{"formula": "α-cristobalite SiO2(101) with 4.9 single silanols per nm², then modified (added HCl: 2.5 per nm²)", "case": "recoil ejection of H3O from the surface, kick along the outward normal to the group H3O as a whole, which has no covalent bonds to the surface and whose O lies 0.99 Å below the highest atom, 1.63 nm² cell at 0 K", "xc": "DFT-r2SCAN", "mean internal O-H bond length of the group before the kick [Å]": 1.03, "H-Cl distance at its nearest contact with the surface (before the kick) [Å]": 1.75, "net charge of the group from Bader analysis before the impulse [e]": 0.71, "net atomic charge from Bader analysis of the O atom about to be kicked [e]": -1.40}